DFT results

GGA-PBEsol gives monoclinic ordered Sc0.75In0.25N (C2/m, monoclinic) a minimum first-shell coordination distance d_min of In of 2.312 angstrom and a longest In bond length in the first coordination shell of 2.319 angstrom.
GGA-PBE gives thortveitite-type In2O7Si2 a minimum first-shell coordination distance d_min of In of 2.148 angstrom and a longest In bond length in the first coordination shell of 2.282 angstrom.
r2SCAN meta-GGA gives monoclinic AlAs5Ga2In2 (Cm, monoclinic) a minimum first-shell coordination distance d_min of In of 2.604 angstrom and a longest In bond length in the first coordination shell of 2.640 angstrom.
GGA-PBEsol gives monoclinic Al3Cd2InO8 (Cm, monoclinic) a minimum first-shell coordination distance d_min of In of 2.156 angstrom and a longest In bond length in the first coordination shell of 2.266 angstrom.
GGA-PBE gives monoclinic ordered In0.75Ga0.25N (Cm, monoclinic) a minimum first-shell coordination distance d_min of In of 2.134 angstrom and a longest In bond length in the first coordination shell of 2.223 angstrom.
GGA-PBE predicts that monoclinic As2Ga3InN2 (Pm, monoclinic) has a minimum first-shell coordination distance d_min of In of 2.291 angstrom and a longest In bond length in the first coordination shell of 2.665 angstrom.
r2SCAN meta-GGA predicts that monoclinic As6GaIn5 (Cm, monoclinic) has a minimum first-shell coordination distance d_min of In of 2.616 angstrom and a longest In bond length in the first coordination shell of 2.682 angstrom.
GGA-PBEsol gives monoclinic InN6Sc2Y3 (Cm, monoclinic) a minimum first-shell coordination distance d_min of In of 2.283 angstrom and a longest In bond length in the first coordination shell of 2.470 angstrom.